DFT results

compound, space group, system, theory, remark, result
gas-phase dissociation SiMeEt → SiMe + C2H5, -, -, PBE0-D3(BJ)//ωB97X-D3(BJ), not checked against measurements, bond dissociation energy at 0 K 2.86 eV
clean Ru(0001), -, "(cyclopentadienyl)tris(dimethylamido)hafnium adsorbed on a full inhibitor layer of acetic acid (bound by AcOH → C2H3O2* + ½ H2; 7.6 per nm²), in-plane cell area 1.57 nm²", optB88-vdW//r2SCAN+rVV10, not checked against measurements, "adsorption energy of the intact molecule, negative when bound -0.78 eV"
reaction Si2H6* → 2 SiH3* on Si-terminated tetragonal MoSi2(112) precovered with 12.1 O per nm², -, slab cell with a surface area of 1.24 nm², rev-vdW-DF2, not checked against measurements; the surface itself rearranges; the layer has a lower arrangement that the search missed; may include a further rebuilding of the surface, ΔrE for separately adsorbed species 0.11 eV
ZnInGaO4, R3m, point defect Bi_In, r2SCAN meta-GGA, -, "distance between Bi and its nearest neighbor O in the +2 charge state 2.13 Å; distance of the Bi atom from the lattice site, charge +2 0.00 Å; distance between Bi and its nearest neighbor O in the +1 charge state 2.24 Å; distance of the Bi atom from the lattice site, charge +1 0.03 Å; distance between Bi and its nearest neighbor O in the 0 charge state 2.34 Å; distance of the Bi atom from the lattice site, charge 0 0.01 Å"
Ta_6 on clean Si(100)-p(2×2) with buckled dimers, -, without surface reaction, DFT (PBEsol), "the same calculation in r2SCAN+rVV10 missed its lab check; an atom lies within the surface; a larger cell may hold a lower, longer shape; rests on an intact structure that is metastable against reacting with the surface; the flat form isn't level", energy of the heaped or upright form less the flat-lying form 0.31 eV
RuSi, Pm-3m, "self-supporting film (orientation (100), thickness 1.9 nm), 13 atomic layers, Si-terminated on both sides, T = 300 K, transport along [011]", RPBE on rescaled r2SCAN geometries, not checked against measurements, conductance per unit width in the ballistic limit 15.5 G₀/nm; area-normalized ballistic conductance 0.626 ×10¹⁵ S/m²; conductance per unit cross section relative to bulk in the ballistic limit 1.42; conductivity relative to bulk at the same constant relaxation time 0.802
bare Mo(110), -, "Cl atom (bonded to 3 Mo of the surface; one of 2 alike) of reacted TiCl4 (split into Cl2Ti (on Mo) and 2 × Cl (on Mo)), coverage 0.89 per nm²", r2SCAN ΔSCF on r2SCAN+rVV10 geometries, not checked against measurements; other products may be lower, "ΔEB(Cl 2p3/2) relative to Ti-bonded Cl in TiCl4 gas with the surface's pre-adsorption work function added -1.91 eV; initial-state Cl 2p3/2 chemical shift referenced to Ti-bonded Cl in the free TiCl4 molecule, after adding the surface's pre-adsorption work function 0.82 eV; electronic relaxation part of the work-function-corrected chlorine 2p3/2 XPS shift vs. Cl attached to Ti in TiCl4 vapour (Φ of the adsorbate-free surface added) -2.73 eV"
tetragonal-phase (P4mm) BaTiO3(001) with SrO-terminated SrRuO3(001) top and bottom contacts shorted together, -, "13 cation planes thick, ending in TiO2, cubic perovskite SrRuO3 strained to fit the film, abrupt single-domain model, at the interface that the polarization points away from", r2SCAN+rVV10, not checked against measurements, "areal density of contacts between titanium in the film and oxygen in the electrode 6.4 per nm²; minimum d(Ti–O) across the interface (film Ti, electrode O) 1.96 Å; mean interfacial bond length between film Ti and electrode O 1.96 Å; areal density of contacts between oxygen in the film and strontium in the electrode 25.4 per nm²; minimum d(O–Sr) across the interface (film O, electrode Sr) 2.70 Å; mean interfacial bond length between film O and electrode Sr 2.70 Å"
bare (010) surface of β-Ga2O3, -, "reaction Ga(OCH3)2* + CH3OH(g) → Ga(OCH3)3* + H* (on O) at a top Ga atom (originally bonded to 3 O), 1.37 nm² slab cell", ωB97M-V//r2SCAN+rVV10, "not checked against measurements; the surface is metastable, as it has a lower form", ΔE_rxn for the ligand-uptake step -1.38 eV
an isolated pair of neutral Be and Sn atoms, -, "lowest electronic state found, head-on collision, by centre-of-mass energy", scalar-relativistic CCSD(T), not checked against measurements, minimum approach distance at an energy of 1 eV 1.809 Å; minimum approach distance at an energy of 3 eV 1.654 Å; minimum approach distance at an energy of 10 eV 1.397 Å; minimum approach distance at an energy of 30 eV 1.094 Å; minimum approach distance at an energy of 100 eV 0.805 Å; minimum approach distance at an energy of 300 eV 0.583 Å
Co(0001) with a terrace I coverage of 4.8 nm⁻², -, "etch step *CoI + *I → CoI2(g) (the Co is an adatom, and takes I from the terrace), 0.84 nm² slab cell", rev-vdW-DF2//r2SCAN+rVV10, not checked against measurements; another form of the site takes a further ligand with no barrier; other bonds change too, "ΔE to the adsorbed final state, prior to desorption -0.34 eV"
Mg2Cu3Si, P63/mmc, -, PBEsol + Boltzmann transport, the same calculation in r2SCAN missed its lab check, "electrical resistivity due to phonon scattering at 373 K, current along a 12.9 μΩ cm; c-axis phonon-limited resistivity at 373 K 5.58 μΩ cm; ρph,avg at 373 K (average over directions) 8.97 μΩ cm"